DFT (r2SCAN) run on monoclinic SnPd2Ge in P2_1/m, No. 11 finished: formation enthalpy = -0.45 eV per atom
r2SCAN+rVV10 run on tetragonal Ga4Li3Se8 in P-4, No. 81 finished: formation enthalpy = -0.88 eV per atom
DFT (r2SCAN) run on hexagonal Al5C3N in P6_3/mmc, No. 194 finished: formation enthalpy = -0.49 eV per atom
DFT (r2SCAN) run on cubic SiC4H12 in I-43m, No. 217 finished: formation enthalpy = -0.23 eV per atom
DFT (r2SCAN) run on half-Heusler FeTaSb finished: formation enthalpy = -0.19 eV per atom
DFT (r2SCAN) run on rhombohedral GaSc2ZnCuO6 in R3m, No. 160 finished: formation enthalpy = -2.58 eV per atom
DFT (r2SCAN) run on triclinic PbSbF7 in P-1, No. 2 finished: formation enthalpy = -2.56 eV per atom
r2SCAN+rVV10 run on trigonal C8H in P-3m1, No. 164 finished: formation enthalpy = 0.03 eV per atom
hybrid DFT (HSE06) run on Ba2CuInO3Te in P4/nmm finished: formation enthalpy = -1.85 eV per atom
r2SCAN+D4 run on Hg2OCl2 in P21/c finished: formation enthalpy = -0.65 eV per atom
DFT (r2SCAN) run on trigonal Nb18Li17CsO36 in P-3, No. 147 finished: formation enthalpy = -2.57 eV per atom
r2SCAN+rVV10 run on rhombohedral Mo3Nb4Cu4Se14 in R-3, No. 148 finished: formation enthalpy = -0.70 eV per atom
DFT (r2SCAN) run on monoclinic Sn2Mg6NaRb3O12 in C2/m, No. 12 finished: formation enthalpy = -2.31 eV per atom
DFT (r2SCAN) run on Ta4Ni48Ge12C in P4mm, no spin finished: formation enthalpy = -0.23 eV per atom
DFT (r2SCAN) run on orthorhombic Cu4BiNa2O8 in Ibam, No. 72 finished: formation enthalpy = -1.02 eV per atom
DFT (r2SCAN) run on tetragonal SnBeLiPN4 in I-4, No. 82 finished: formation enthalpy = -0.71 eV per atom
DFT (r2SCAN) run on orthorhombic PdY in Pnma, No. 62 finished: formation enthalpy = -0.92 eV per atom [experiment: PdY (phase not stated): formation enthalpy -190 kJ/mol (298 K, high temperature calorimetry)]
DFT (r2SCAN) run on Ru2ZnTe in Fm-3m finished: formation enthalpy = 0.07 eV per atom
DFT (r2SCAN) run on trigonal CdTi8B14Sb in P-3m1, No. 164 finished: formation enthalpy = -0.98 eV per atom
DFT (r2SCAN) run on trigonal Cr2B9P13 in P3m1, No. 156 finished: formation enthalpy = -0.43 eV per atom
HSE06+D3 run on orthorhombic CdHg2Se2S in Cmc2_1, No. 36 finished: formation enthalpy = -0.41 eV per atom
DFT (PBEsol) run on rhombohedral HfSc2Y2N5 in R-3m, No. 166 finished: formation enthalpy = -1.96 eV per atom
DFT (r2SCAN) run on tetragonal RhAcSi3 in P4/nmm, No. 129 finished: formation enthalpy = -0.66 eV per atom
r2SCANh run on monoclinic Zr22UCaO24N16 in Pm, No. 6 finished: formation enthalpy = -2.90 eV per atom
r2SCAN+rVV10 run on trigonal ZrLu2N2 in P-3m1, No. 164 finished: formation enthalpy = -1.63 eV per atom
DFT (r2SCAN) run on Y2Zr7P10 in C2/m finished: formation enthalpy = -1.50 eV per atom
DFT (r2SCAN) run on cubic bismuth oxide in I-43d, No. 220 finished: formation enthalpy = -1.12 eV per atom [experiment: Bi2O3 (monoclinic, P21/c): formation enthalpy -574 kJ/mol (298 K)]
DFT (r2SCAN) run on tetragonal Ga2Rh3Nb in P4/mmm, No. 123 finished: formation enthalpy = -0.69 eV per atom
r2SCAN+D4 run on rhombohedral bismuth sulfide in R-3m, No. 166 finished: formation enthalpy = -0.42 eV per atom [experiment: Bi2S3 (Pnma): formation enthalpy -0.297 eV/atom (298 K)]
DFT (r2SCAN) run on orthorhombic Fe7Ge4 in Cmcm, No. 63 finished: formation enthalpy = 0.03 eV per atom
DFT (r2SCAN) run on cubic Pt3Li2B in P4_332, No. 212 finished: formation enthalpy = -0.60 eV per atom
DFT (r2SCAN) run on trigonal ditantalum nitride in P-3m1, No. 164 finished: formation enthalpy = -0.91 eV per atom [experiment: Ta2N (hexagonal): formation enthalpy -272.4 kJ/mol (298 K)]